Calculated properties

[r2SCAN] amorphous InGaZnO4, Ga atom (bonded to 4 O; 3.93 Å from the defect) at an O vacancy holding one H (charge -1; as H on metal; the missing O was bonded to 2 Ga and 2 Zn; nearest metals Zn at 2.0 Å, Ga at 2.0 Å, Zn at 2.0 Å, Ga at 2.4 Å and Zn at 3.3 Å) (remark: not checked against measurements; a learned potential made the glass; metals trap two of the electrons, and in HSE06 such forms are almost never as stable as charge +1; without the cell's charged background, about 0.2 eV higher per unit of positive charge; with the core hole its sign may differ): Ga 1s XPS binding energy shift (initial-state approximation) referenced to the mean of all Ga sites in the defect-free film = -0.11 eV, Ga 1s binding energy shift in the initial-state approximation, relative to the same atom without the defect = -0.06 eV
[r2SCAN] amorphous In-Ga-Zn oxide (In:Ga:Zn = 1:3:2), Ga atom (bonded to 4 O; 3.62 Å from the defect) at interstitial H (charge -1; as a hydroxyl; nearest metals Zn at 2.4 Å, In at 2.7 Å, Ga at 2.7 Å, Zn at 2.7 Å and In at 2.8 Å) (remark: not checked against measurements; a learned potential made the glass; metals trap two of the electrons, and in HSE06 such forms are almost never as stable as charge +1; includes a lasting rearrangement of the glass; without the cell's charged background, about 0.2 eV higher per unit of positive charge; with the core hole its sign may differ): Ga 1s XPS binding energy shift (initial-state approximation) referenced to the mean of all Ga sites in the defect-free film = -0.04 eV, Ga 1s binding energy shift in the initial-state approximation, relative to the same atom without the defect = -0.16 eV
[r2SCAN] amorphous Ga-Zn oxide (Ga:Zn = 2:1), Ga atom (bonded to 4 O; 3.30 Å from the defect) at an O vacancy holding two H (charge 0; as two H on metals; the missing O was bonded to 3 Ga; nearest metals Ga at 1.6 Å, Ga at 2.2 Å, Ga at 3.1 Å, Zn at 3.2 Å and Ga at 3.3 Å) (remark: not checked against measurements; a learned potential made the glass; with the core hole its sign may differ): Ga 1s XPS binding energy shift (initial-state approximation) referenced to the mean of all Ga sites in the defect-free film = -0.15 eV, Ga 1s binding energy shift in the initial-state approximation, relative to the same atom without the defect = 0.10 eV
[r2SCAN] amorphous ternary oxide containing indium and gallium in a mole ratio of 1 to 2, Ga atom (bonded to 4 O; 2.29 Å from the defect) at interstitial H (charge +1; as a hydroxyl; nearest metals Ga at 2.3 Å, In at 2.5 Å, Ga at 2.7 Å, Ga at 2.8 Å and In at 3.1 Å) (remark: not checked against measurements; a learned potential made the glass; without the cell's charged background, about 0.2 eV higher per unit of positive charge; with the core hole its sign may differ): Ga 1s XPS binding energy shift (initial-state approximation) referenced to the mean of all Ga sites in the defect-free film = 0.32 eV, Ga 1s binding energy shift in the initial-state approximation, relative to the same atom without the defect = 0.18 eV
[r2SCAN] amorphous In-Ga-Zn oxide (In:Ga:Zn = 2:1:1), Ga atom (bonded to 5 O; 3.13 Å from the defect) at interstitial H (charge -1; as a hydroxyl; nearest metals Ga at 2.4 Å, Ga at 2.7 Å, In at 2.7 Å, Ga at 2.8 Å and Ga at 3.1 Å) (remark: not checked against measurements; a learned potential made the glass; the structure isn't a minimum in HSE06; it may ionize in a larger cell; metals trap two of the electrons, and in HSE06 such forms are almost never as stable as charge +1; without the cell's charged background, about 0.2 eV higher per unit of positive charge; with the core hole its sign may differ): Ga 1s XPS binding energy shift (initial-state approximation) referenced to the mean of all Ga sites in the defect-free film = -0.11 eV, Ga 1s binding energy shift in the initial-state approximation, relative to the same atom without the defect = -0.34 eV
[r2SCAN] amorphous In-Ga oxide (In:Ga = 1:5), Ga atom (bonded to 4 O; 3.79 Å from the defect) at an O vacancy (charge 0; the missing O was bonded to 3 Ga; nearest metals Ga at 1.5 Å, Ga at 1.8 Å, Ga at 2.1 Å, Ga at 3.2 Å and Ga at 3.5 Å) (remark: not checked against measurements; a learned potential made the glass; with the core hole its sign may differ): Ga 1s XPS binding energy shift (initial-state approximation) referenced to the mean of all Ga sites in the defect-free film = -0.04 eV, Ga 1s binding energy shift in the initial-state approximation, relative to the same atom without the defect = 0.02 eV
[r2SCAN] amorphous phase of In-Ga-Zn-O with 2:1:3 cation stoichiometry, Ga atom (bonded to 4 O; 3.16 Å from the defect) at interstitial H (charge -1; as H on metal; nearest metals Zn at 1.6 Å, Zn at 1.9 Å, Zn at 2.8 Å, Zn at 3.0 Å and In at 3.1 Å) (remark: not checked against measurements; a learned potential made the glass; the structure isn't a minimum in HSE06; usually not the lowest form at this charge; without the cell's charged background, about 0.2 eV higher per unit of positive charge; with the core hole its sign may differ): Ga 1s XPS binding energy shift (initial-state approximation) referenced to the mean of all Ga sites in the defect-free film = 0.08 eV, Ga 1s binding energy shift in the initial-state approximation, relative to the same atom without the defect = 0.00 eV
[r2SCAN] amorphous phase of In-Ga-Zn-O with 2:2:1 cation stoichiometry, Ga atom (bonded to 4 O; 3.98 Å from the defect) at interstitial H (charge -1; as H on metal; nearest metals In at 1.9 Å, In at 2.0 Å, Ga at 2.6 Å, Ga at 3.1 Å and In at 3.1 Å) (remark: not checked against measurements; a learned potential made the glass; usually not the lowest form at this charge; without the cell's charged background, about 0.2 eV higher per unit of positive charge; with the core hole its sign may differ): Ga 1s XPS binding energy shift (initial-state approximation) referenced to the mean of all Ga sites in the defect-free film = 0.02 eV, Ga 1s binding energy shift in the initial-state approximation, relative to the same atom without the defect = 0.01 eV
[r2SCAN] amorphous In-Ga-Zn oxide (In:Ga:Zn = 1:1:4), Ga atom (bonded to 4 O; 3.80 Å from the defect) at interstitial H (charge -1; as a hydroxyl; nearest metals Zn at 2.5 Å, Zn at 2.6 Å, In at 2.7 Å, In at 2.8 Å and Zn at 2.9 Å) (remark: not checked against measurements; a learned potential made the glass; it may ionize in a larger cell; metals trap two of the electrons, and in HSE06 such forms are almost never as stable as charge +1; without the cell's charged background, about 0.2 eV higher per unit of positive charge; with the core hole its sign may differ): Ga 1s XPS binding energy shift (initial-state approximation) referenced to the mean of all Ga sites in the defect-free film = -0.16 eV, Ga 1s binding energy shift in the initial-state approximation, relative to the same atom without the defect = 0.00 eV
[r2SCAN] amorphous Ga₂O₃, Ga atom (bonded to 4 O; 3.40 Å from the defect) at interstitial H (charge +1; as a hydroxyl; nearest metals Ga at 2.5 Å, Ga at 2.6 Å, Ga at 2.9 Å, Ga at 3.0 Å and Ga at 3.3 Å) (remark: not checked against measurements; a learned potential made the glass; without the cell's charged background, about 0.2 eV higher per unit of positive charge; with the core hole its sign may differ): Ga 1s XPS binding energy shift (initial-state approximation) referenced to the mean of all Ga sites in the defect-free film = 0.32 eV, Ga 1s binding energy shift in the initial-state approximation, relative to the same atom without the defect = 0.05 eV
[r2SCAN] amorphous phase of In-Ga-Zn-O with 2:1:2 cation stoichiometry, Ga atom (bonded to 4 O; to 5 O without the defect; 3.04 Å from the defect) at interstitial H (charge -1; as a hydroxyl; nearest metals Zn at 2.5 Å, In at 2.7 Å, Ga at 2.7 Å, Ga at 2.9 Å and Ga at 3.0 Å) (remark: not checked against measurements; a learned potential made the glass; it may ionize in a larger cell; metals trap two of the electrons, and in HSE06 such forms are almost never as stable as charge +1; includes a lasting rearrangement of the glass; without the cell's charged background, about 0.2 eV higher per unit of positive charge; with the core hole its sign may differ): Ga 1s XPS binding energy shift (initial-state approximation) referenced to the mean of all Ga sites in the defect-free film = 0.72 eV, Ga 1s binding energy shift in the initial-state approximation, relative to the same atom without the defect = 0.52 eV
[r2SCAN] amorphous phase of In-Ga-Zn-O with 2:3:1 cation stoichiometry, Ga atom (bonded to 4 O; 3.07 Å from the defect) at an O vacancy holding one H (charge -1; as H on metal; the missing O was bonded to 1 In and 2 Ga; nearest metals Ga at 1.6 Å, Ga at 2.2 Å, In at 2.5 Å, Ga at 2.7 Å and Ga at 3.5 Å) (remark: not checked against measurements; a learned potential made the glass; it may ionize in a larger cell; metals trap two of the electrons, and in HSE06 such forms are almost never as stable as charge +1; without the cell's charged background, about 0.2 eV higher per unit of positive charge; with the core hole its sign may differ): Ga 1s XPS binding energy shift (initial-state approximation) referenced to the mean of all Ga sites in the defect-free film = 0.11 eV, Ga 1s binding energy shift in the initial-state approximation, relative to the same atom without the defect = -0.18 eV